| formula | case | functional | remark | result |
|---|---|---|---|---|
| a-InGaZnO4 at a low density of 5.24 g/cm³ | O atom (of a hydroxyl; neighbours Ga at 1.94 Å (which has 5 O), In at 2.31 Å (6 O); H at 0.968 Å; 0.97 Å from the defect) at interstitial H (charge +1; as a hydroxyl; nearest metals Ga at 2.4 Å, Ga at 2.6 Å, In at 2.8 Å, In at 3.1 Å and Zn at 3.3 Å), 1 eV broadening, energy scale calibrated to ZnO's measured peak | LAK with a full core hole on r2SCAN geometries | not checked against measurements; a learned potential made the glass; includes a lasting rearrangement of the glass | X-ray absorption cross-section σ at O K-edge peak 1 of 4 1.29 Mb; O K-edge absorption cross section at the 2nd of 4 peaks 0.91 Mb; σ_abs at the 3rd of 4 O K-edge peaks 0.83 Mb; O K-edge absorption cross section at the 4th of 4 peaks 0.39 Mb |
| amorphous In-Ga-Zn oxide (In:Ga:Zn = 3:2:1) | O atom (neighbours Ga at 1.84 Å (which has 4 O), Zn at 1.96 Å (4 O), In at 2.04 Å (4 O); 2.72 Å from the defect) at an O vacancy (charge +2; the missing O was bonded to 2 In and 1 Zn; nearest metals In at 2.3 Å, In at 2.6 Å, Zn at 2.8 Å, Ga at 2.9 Å and Ga at 3.4 Å), 1 eV broadening, energy scale calibrated to ZnO's measured peak | LAK with a full core hole on r2SCAN geometries | not checked against measurements; a learned potential made the glass | X-ray absorption cross-section σ at O K-edge peak 1 of 3 1.04 Mb; O K-edge absorption cross section at the 2nd of 3 peaks 0.88 Mb; σ_abs at the 3rd of 3 O K-edge peaks 0.47 Mb |
| amorphous In-Ga oxide (In:Ga = 1:2) | O atom (neighbours Ga at 1.84 Å (which has 4 O), In at 2.07 Å (5 O), In at 2.16 Å (6 O)), defect-free, quenched sample 7, 1 eV broadening, energy scale calibrated to ZnO's measured peak | r2SCAN with half a core hole | not checked against measurements; a learned potential made the glass | X-ray absorption cross-section σ at O K-edge peak 1 of 3 1.01 Mb; O K-edge absorption cross section at the 2nd of 3 peaks 1.06 Mb; σ_abs at the 3rd of 3 O K-edge peaks 0.89 Mb |
| a-In-Zn-O (cation ratio In:Zn = 2:1) | O atom (neighbours Zn at 1.95 Å (which has 4 O), In at 2.10 Å (5 O), In at 2.16 Å (6 O), In at 2.28 Å (6 O)), defect-free, quenched sample 3, 1 eV broadening, energy scale calibrated to ZnO's measured peak | r2SCAN with half a core hole | not checked against measurements; a learned potential made the glass | X-ray absorption cross-section σ at O K-edge peak 1 of 2 0.86 Mb; O K-edge absorption cross section at the 2nd of 2 peaks 1.14 Mb |
| amorphous In-Ga-Zn oxide (In:Ga:Zn = 2:3:1) | O atom (neighbours Ga at 1.82 Å (which has 4 O), Ga at 1.93 Å (5 O), In at 2.19 Å (5 O), Zn at 2.31 Å (5 O); 2.58 Å from the defect) at an O vacancy (charge +2; the missing O was bonded to 2 In, 1 Ga and 1 Zn; nearest metals In at 2.3 Å, Zn at 2.3 Å, In at 2.9 Å, Ga at 2.9 Å and Ga at 3.4 Å), 1 eV broadening, energy scale calibrated to ZnO's measured peak | r2SCAN with half a core hole | not checked against measurements; a learned potential made the glass | X-ray absorption cross-section σ at O K-edge peak 1 of 2 0.98 Mb; O K-edge absorption cross section at the 2nd of 2 peaks 1.05 Mb |
| amorphous In-Zn oxide (In:Zn = 1:5) | O atom (neighbours Zn at 1.96 Å (which has 4 O), Zn at 1.98 Å (5 O), In at 2.13 Å (5 O), Zn at 2.23 Å (4 O)), defect-free, quenched sample 2, 1 eV broadening, energy scale calibrated to ZnO's measured peak | r2SCAN with half a core hole | not checked against measurements; a learned potential made the glass | X-ray absorption cross-section σ at O K-edge peak 1 of 3 0.94 Mb; O K-edge absorption cross section at the 2nd of 3 peaks 1.02 Mb; σ_abs at the 3rd of 3 O K-edge peaks 0.60 Mb |
| a-Ga-Zn-O (cation ratio Ga:Zn = 2:1) | O atom (neighbours Ga at 1.85 Å (which has 4 O), Ga at 1.87 Å (4 O), Ga at 1.92 Å (4 O); 3.99 Å from the defect) at an O vacancy (charge +2; the missing O was bonded to 2 Ga and 1 Zn; nearest metals Ga at 2.1 Å, Zn at 2.1 Å, Ga at 2.5 Å, Zn at 2.8 Å and Ga at 3.1 Å), 1 eV broadening, energy scale calibrated to ZnO's measured peak | LAK with a full core hole on r2SCAN geometries | not checked against measurements; a learned potential made the glass; includes a lasting rearrangement of the glass | X-ray absorption cross-section σ at O K-edge peak 1 of 2 1.24 Mb; O K-edge absorption cross section at the 2nd of 2 peaks 0.50 Mb |
| amorphous Ga-Zn oxide (Ga:Zn = 1:1) | O atom (of a hydroxyl; neighbours Ga at 1.85 Å (which has 4 O), Zn at 1.97 Å (4 O); H at 0.971 Å; 0.97 Å from the defect) at interstitial H (charge +1; as a hydroxyl; nearest metals Ga at 2.4 Å, Zn at 2.6 Å, Ga at 2.7 Å, Zn at 2.9 Å and Ga at 3.1 Å), 1 eV broadening, energy scale calibrated to ZnO's measured peak | LAK with a full core hole on r2SCAN geometries | not checked against measurements; a learned potential made the glass | O K-edge XAS cross section at the maximum of the sole peak 1.54 Mb |
| a-Ga-Zn-O (cation ratio Ga:Zn = 1:2) | O atom (neighbours Ga at 1.87 Å (which has 4 O), Zn at 1.94 Å (4 O), Zn at 2.02 Å (4 O), Zn at 2.06 Å (4 O)), defect-free, quenched sample 6, 1 eV broadening, energy scale calibrated to ZnO's measured peak | r2SCAN with half a core hole | not checked against measurements; a learned potential made the glass | X-ray absorption cross-section σ at O K-edge peak 1 of 3 1.15 Mb; O K-edge absorption cross section at the 2nd of 3 peaks 1.43 Mb; σ_abs at the 3rd of 3 O K-edge peaks 0.44 Mb |
| amorphous In-Ga oxide (In:Ga = 1:5) | O atom (of a hydroxyl; neighbours Ga at 1.86 Å (which has 5 O), In at 2.26 Å (6 O); H at 0.982 Å; 0.98 Å from the defect) at interstitial H (charge +1; as a hydroxyl; nearest metals Ga at 2.3 Å, Ga at 2.5 Å, Ga at 2.7 Å, In at 2.9 Å and In at 3.1 Å), 1 eV broadening, energy scale calibrated to ZnO's measured peak | r2SCAN with half a core hole | not checked against measurements; a learned potential made the glass | O K-edge XAS cross section at the maximum of the sole peak 1.36 Mb |
| amorphous InGaZnO_x (In/Ga/Zn molar ratio 2/1/3) | O atom (neighbours Zn at 1.89 Å (which has 5 O), Ga at 1.92 Å (4 O), Zn at 1.97 Å (4 O), In at 2.45 Å (6 O); 3.93 Å from the defect) at an O vacancy (charge +2; the missing O was bonded to 2 In, 1 Ga and 1 Zn; nearest metals In at 2.2 Å, Ga at 2.3 Å, In at 2.3 Å, Zn at 2.9 Å and Zn at 3.4 Å), 1 eV broadening, energy scale calibrated to ZnO's measured peak | LAK with a full core hole on r2SCAN geometries | not checked against measurements; a learned potential made the glass; includes a lasting rearrangement of the glass | X-ray absorption cross-section σ at O K-edge peak 1 of 3 0.67 Mb; O K-edge absorption cross section at the 2nd of 3 peaks 1.06 Mb; σ_abs at the 3rd of 3 O K-edge peaks 0.45 Mb |
| a-In-Zn-O (cation ratio In:Zn = 5:1) | O atom (neighbours In at 2.11 Å (which has 5 O), In at 2.16 Å (6 O), In at 2.31 Å (6 O), In at 2.36 Å (6 O)), defect-free, quenched sample 3, 1 eV broadening, energy scale calibrated to ZnO's measured peak | r2SCAN with a full core hole | not checked against measurements; a learned potential made the glass | X-ray absorption cross-section σ at O K-edge peak 1 of 3 0.99 Mb; O K-edge absorption cross section at the 2nd of 3 peaks 0.80 Mb; σ_abs at the 3rd of 3 O K-edge peaks 0.33 Mb |